Calculated properties

Calculations on OsLiO4 (P2/c) with HSE06 yield a computed band gap with spin-orbit coupling of 0.00 eV. With HSE06, we obtain for RhIn3Li4O8 (R-3m) a computed band gap with spin-orbit coupling of 3.66 eV. Calculations on WTi7N8 (Fm-3m) with HSE06 yield a computed band gap with spin-orbit coupling of 0.00 eV. With r2SCAN, we obtain for PtMoV2 (P4/mmm) a computed band gap with spin-orbit coupling of 0.00 eV. Calculations on Sr2LuReO6 (P-1) with r2SCAN yield a computed band gap with spin-orbit coupling of 0.00 eV. Calculations on Au6Cu2Ge (C2/m) with r2SCAN yield a computed band gap with spin-orbit coupling of 0.00 eV. In experiments on Mo3InTe3 (P63/m), the band gap is 0 eV (a metal, no gap). Calculations on Mo3InTe3 (P6_3/m) with HSE06 yield a computed band gap with spin-orbit coupling of 0.00 eV. Calculations on Y5Au2In (I4/mcm) with r2SCAN yield a computed band gap with spin-orbit coupling of 0.00 eV.